Computed values

BaSO4 [P6222], compare: structure / LDA against the same structure relaxed again / total energy in the local density approximation minus that of the lower structure in the attempt's report 68 meV/atom
SnNiO3 [R-3], start: HSE06 / DFT (HSE06) / energy gap E_g of the HSE06 starting point for one-shot GW 3.39 eV